{"formula": "zinc-blende ZnSe", "sg": "F-43m", "case": "(110) surface, ending in ZnSe over ZnSe", "xc": "r²SCAN", "tensile surface stress averaged over directions [N/m]": 0.3}
{"formula": "Mo2C (molybdenum carbide)", "sg": "Pnnm, no. 58", "case": "(101) facet, terminated by Mo over C", "xc": "r²SCAN", "tensile surface stress averaged over directions [N/m]": 1.6}
{"formula": "NiAs-type ScTe(10-11) surface", "case": "terminated by half a layer of Sc over Te", "xc": "r2SCAN+rVV10", "tensile surface stress averaged over directions [N/m]": 0.2}
{"formula": "columbite-type MgNb2O6(100) surface", "case": "terminated by half a layer of Mg over O", "xc": "r²SCAN", "tensile surface stress averaged over directions [N/m]": -3.2}
{"formula": "Pd5Ge", "sg": "C2/m", "case": "(001) surface, ending in half a plane of Pd over Pd", "xc": "r²SCAN", "tensile surface stress averaged over directions [N/m]": 1.2}
{"formula": "Mg3Nb6O11 (magnesium niobium oxide)", "sg": "P-3m1, no. 164", "case": "(10-10) facet, terminated by half a layer of O over MgO", "xc": "r²SCAN", "tensile surface stress averaged over directions [N/m]": -0.7}
{"formula": "PrRuSn intermetallic", "sg": "Pnma, no. 62", "case": "(101) facet, terminated by Pr over Sn, Pr and Ru", "xc": "r²SCAN", "tensile surface stress averaged over directions [N/m]": 1.0}
{"formula": "PbLa3I3 (lead lanthanum iodide)", "sg": "I4_132, no. 214", "case": "(100) facet, terminated by LaI over PbLaI", "xc": "r2SCAN+rVV10", "tensile surface stress averaged over directions [N/m]": 0.4}
{"formula": "MnN", "sg": "F-43m", "case": "(110) surface, ending in MnN over MnN", "xc": "r²SCAN", "tensile surface stress averaged over directions [N/m]": 0.9}
{"formula": "Sb2S3(100) surface", "sg": "C2/m, no. 12", "case": "terminated by S over Sb and 2 S", "xc": "r2SCAN+rVV10", "tensile surface stress averaged over directions [N/m]": 0.3}
{"formula": "SrPdIn intermetallic", "sg": "Pnma, no. 62", "case": "(101) facet, terminated by SrPd over Sr", "xc": "r²SCAN", "tensile surface stress averaged over directions [N/m]": 0.9}
{"formula": "sulvanite Cu3NbTe4(110) surface", "case": "terminated by half a layer of Cu2Te2 over CuNbTe2", "xc": "r2SCAN+rVV10", "tensile surface stress averaged over directions [N/m]": 0.1}
{"formula": "Ir3Sn7 intermetallic", "sg": "Im-3m, no. 229", "case": "(110) facet, terminated by half a layer of Sn over Ir", "xc": "r²SCAN", "tensile surface stress averaged over directions [N/m]": 1.6}
{"formula": "CeNiAl4 intermetallic", "sg": "Cmcm, no. 63", "case": "(100) facet, terminated by CeNiAl4 over CeNiAl4", "xc": "r²SCAN", "tensile surface stress averaged over directions [N/m]": 1.7}
{"formula": "Ta2CrB2 (tantalum chromium boride)", "sg": "P4/mbm, no. 127", "case": "(201) facet, terminated by B over Ta", "xc": "r²SCAN", "tensile surface stress averaged over directions [N/m]": 3.1}
{"formula": "Sb2O3", "sg": "Pccn", "case": "(100) surface, ending in Sb over O", "xc": "r²SCAN", "tensile surface stress averaged over directions [N/m]": 0.1}
{"formula": "Nb3Rh", "sg": "Pm-3n", "case": "(110) surface, ending in half a plane of Nb over Nb and Rh", "xc": "r²SCAN", "tensile surface stress averaged over directions [N/m]": 2.1}
{"formula": "Hf5N2 (hafnium nitride)", "sg": "C2/c, no. 15", "case": "(331) facet, terminated by half a layer of Hf5N2 over Hf5N2", "xc": "r²SCAN", "tensile surface stress averaged over directions [N/m]": 2.0}
{"formula": "NaAg3O2", "sg": "Ibam", "case": "(010) surface, ending in half a plane of Ag over O", "xc": "r²SCAN", "tensile surface stress averaged over directions [N/m]": 0.4}
{"formula": "TlTbSe2", "sg": "R-3m", "case": "(0001) surface, ending in half a plane of Tl over Se", "xc": "r2SCAN+rVV10", "remark": "4f levels left out", "tensile surface stress averaged over directions [N/m]": 0.2}
{"formula": "Sc4Se3S2(101) surface", "sg": "C2/m, no. 12", "case": "terminated by Sc4Se3S2 over Sc4Se3S2", "xc": "r²SCAN", "tensile surface stress averaged over directions [N/m]": 0.9}
{"formula": "NiTi2S4 (nickel titanium sulfide)", "sg": "C2/m, no. 12", "case": "(40-1) facet, terminated by S over Ti", "xc": "r²SCAN", "tensile surface stress averaged over directions [N/m]": 1.5}
{"formula": "Ba3Pd2Sb4", "sg": "C2/m", "case": "(001) surface, ending in Sb over Ba", "xc": "r2SCAN+rVV10", "tensile surface stress averaged over directions [N/m]": 0.7}
{"formula": "CsOH·3H2O(001) surface", "sg": "P2_1/c, no. 14", "case": "terminated by CsH over O", "xc": "r2SCAN+rVV10", "tensile surface stress averaged over directions [N/m]": 0.0}
{"formula": "transjordanite (Ni2P)", "case": "(10-10) facet, terminated by Ni over P, Ni and Ni2P", "xc": "r²SCAN", "tensile surface stress averaged over directions [N/m]": 2.1}
{"formula": "CaLa5In3 intermetallic", "sg": "P-62m, no. 189", "case": "(10-10) facet, terminated by La2In over CaLaIn", "xc": "r²SCAN", "tensile surface stress averaged over directions [N/m]": 1.1}
{"formula": "Pt3Sb (platinum antimonide)", "sg": "I4/mmm, no. 139", "case": "(112) facet, terminated by half a layer of Pt over Pt", "xc": "r²SCAN", "tensile surface stress averaged over directions [N/m]": 4.6}
{"formula": "GeSe2F5(20-1) surface", "sg": "C2/m, no. 12", "case": "terminated by F over F and Se", "xc": "r2SCAN+rVV10", "tensile surface stress averaged over directions [N/m]": 0.2}
{"formula": "LaOs2B2 (lanthanum osmium boride)", "sg": "Fddd, no. 70", "case": "(111) facet, terminated by La over B", "xc": "r²SCAN", "tensile surface stress averaged over directions [N/m]": 2.1}
{"formula": "B2 YbRh(111) surface", "case": "terminated by half a layer of Rh over Yb", "xc": "r²SCAN", "tensile surface stress averaged over directions [N/m]": 2.0}
{"formula": "ZrNb2C2 (zirconium niobium carbide)", "sg": "Immm, no. 71", "case": "(001) facet, terminated by half a layer of Zr over C", "xc": "r²SCAN", "tensile surface stress averaged over directions [N/m]": 0.8}
{"formula": "LaRu2P2 (lanthanum ruthenium phosphide)", "sg": "I4/mmm, no. 139", "case": "(101) facet, terminated by P over Ru", "xc": "r²SCAN", "tensile surface stress averaged over directions [N/m]": 1.6}